Calculated properties

## underdense amorphous InGaZnO4 of density 5.24 g/cm³, In atom (bonded to 4 O and 1 H; to 5 O without the defect; 1.90 Å from the defect) at an O vacancy holding one H (charge +1; as H on metal; the missing O was bonded to 1 In, 1 Ga and 1 Zn; nearest metals In at 2.1 Å, Zn at 2.4 Å, Ga at 3.3 Å, In at 3.5 Å and Zn at 3.7 Å)
r2SCAN results
remark: not checked against measurements; a learned potential made the glass; includes a lasting rearrangement of the glass; without the cell's charged background, about 0.2 eV higher per unit of positive charge; with the core hole its sign may differ
initial-state In 1s core-level binding energy shift relative to the In average in the defect-free film: 0.59 eV
initial-state In 1s core-level binding energy shift relative to the same atom in the defect-free structure: 0.39 eV